Computed values

compound & symmetry & case & theory & result \\
\hline
Al1 Ca2 Ga3 Ir4 & P$\bar{4}$m2, tetragonal & zinc replacing gallium (4-fold site), 1/12 substitution & r²SCAN & cell length a 4.195 Å; c lattice constant 10.27 Å; doped-site bond distance d$_{avg}$, averaged over the 4 nearest neighbours 2.510 Å; ΔV/V (per-atom volumes) -0.230 % \\
Li1 Mo3 O8 Y1 & P3m1, trigonal & nitrogen replacing oxygen (next to 1 Li), 1/24 substitution & r²SCAN & cell length a 5.781 Å; c lattice constant 5.187 Å; avg. dopant–NN distance 1.957 Å; ΔV/V (per-atom volumes) 0.246 % \\
C2 N6 Ti7 V1 & P1, triclinic & - & r²SCAN & cell length a 2.992 Å; lattice parameter b 5.187 Å; c lattice constant 9.958 Å \\
Mg1 O8 P2 Sn1 & C2/m, monoclinic & - & HSE & cell length a 7.955 Å; lattice parameter b 5.256 Å; c lattice constant 6.622 Å \\
Pd6AuAg & P4/mmm & Pt substituting for Pd (next to 4 Ag and 8 Pd), 1 in 24 & r²SCAN & cell length a 3.958 Å; c lattice constant 7.908 Å; doped-site bond distance d$_{avg}$, averaged over the 12 nearest neighbours 2.794 Å; ΔV/V (per-atom volumes) 0.023 % \\
Sc1 Se5 & Cmcm, orthorhombic & - & r2SCAN+D3(BJ) & cell length a 3.533 Å; lattice parameter b 14.29 Å; c lattice constant 12.22 Å; calculated density 4.733 g/cm3; mean nearest-neighbor separation 2.514 Å; average interlayer distance d 7.145 Å \\
Fe4 Hf1 Zr1 & F$\bar{4}$3m, cubic & manganese replacing iron, 1/16 substitution & GGA-PBEsol & cell length a 6.921 Å; doped-site bond distance d$_{avg}$, averaged over the 6 nearest neighbours 2.450 Å; ΔV/V (per-atom volumes) 0.056 % \\
Sc1 Te3 & - & atomically thin sheet & r²SCAN & cell length a 4.258 Å; distance between the outermost atomic planes 8.722 Å \\